Calculated properties

formula & case & theory & remark & reaction threshold energy from thermochemistry at 0 K [eV] \\
\hline
gas-phase dissociative electron attachment e⁻ + SiMe(NMe2)2 → SiMe(NMe2) + NMe2⁻ & - & ωB97M-V//ωB97X-D3(BJ) & not checked against measurements & 1.63 \\
OH⁻ + CoCl fragmentation channel in DEA to gaseous CoCl(OH) & - & r2SCAN-D4//ωB97X-D3(BJ) & not checked against measurements & 2.56 \\
gas-phase dissociative ionization e⁻ + Sn(CH2SiMe3)Cl3 → SnCl3 + CH2SiMe3⁺ (rearranged) + 2 e⁻ & - & r2SCAN-D4//ωB97X-D3(BJ) & not checked against measurements & 9.26 \\
process C$_{2}$H$_{3}$F(g) + e⁻ → C$_{2}$H$_{3}$(g) + F⁺(g) + 2e⁻ & parent molecule: fluoroethylene & CCSD(T)//ωB97X-D3(BJ) & - & 22.60 \\
Cd⁺ + Cl + 2e⁻ channel of gas-phase CdCl electron ionization & - & B2GP-PLYP-D3(BJ)//ωB97X-D3(BJ) & not checked against measurements & 10.69 \\
gas-phase dissociative ionization e⁻ + Si(NMe2)3(OMe) → Si(NMe2)2(OMe)⁺ + NMe2 + 2 e⁻ & - & ωB97M-V//ωB97X-D3(BJ) & not checked against measurements & 9.55 \\
the gas-phase dissociative electron attachment e⁻ + TeOF → TeF + O⁻ & - & ωB97M-V//ωB97X-D3(BJ) & not checked against measurements & 2.29 \\
process e⁻ + GeCl$_{3}$(OH) → GeCl$_{3}$⁻ + OH (DEA, gas phase) & - & PBE0-D3(BJ)//ωB97X-D3(BJ) & not checked against measurements & 0.23 \\
dissociative electron attachment to gas-phase SnF$_{4}$(OH$_{2}$) yielding F⁻ and SnF$_{3}$(OH$_{2}$) & - & B2GP-PLYP-D3(BJ)//ωB97X-D3(BJ) & not checked against measurements & 1.33 \\
gas-phase dissociative ionization e⁻ + Ru(C4H6) → Ru + 1,3-C4H6⁺ + 2 e⁻ & ligand: butadiene & ωB97M-V//ωB97X-D3(BJ) & not checked against measurements; unsure, as CCSD(T) disagrees; an atom's spin-orbit lowering may be too small & 11.07 \\
dissociative electron ionisation of isolated TaCl$_{2}$(NH$_{2}$) (products: TaCl$_{2}$, NH$_{2}$⁺, 2 e⁻) & - & B2GP-PLYP-D3(BJ)//ωB97X-D3(BJ) & not checked against measurements; a ground state's spin is unsure & 15.56 \\
electron-induced heterolysis AlCl₂(NH₂) → AlCl₂⁺ + NH₂⁻ in the gas phase & - & ωB97M-V//ωB97X-D3(BJ) & not checked against measurements & 11.70 \\
gas-phase dissociative ionization e⁻ + Ir(EtCp)(CO) → Ir(EtCp)⁺ + CO + 2 e⁻ & - & ωB97M-V//ωB97X-D3(BJ) & not checked against measurements; a ground state's spin is unsure & 8.97 \\
gas-phase electron-impact dissociative ionization MgS + e⁻ → S⁺ + Mg + 2e⁻ & - & r2SCAN-D4//ωB97X-D3(BJ) & not checked against measurements & 12.70 \\
gas-phase dissociative ionization e⁻ + SeMeCl → SeMe + Cl⁺ + 2 e⁻ & - & B2GP-PLYP-D3(BJ)//ωB97X-D3(BJ) & not checked against measurements & 15.43 \\
the gas-phase dissociative ionization e⁻ + Si(NMe2)3(NEtMe) → Si(NMe2)3⁺ + NEtMe + 2 e⁻ & - & PBE0-D3(BJ)//ωB97X-D3(BJ) & not checked against measurements & 8.96 \\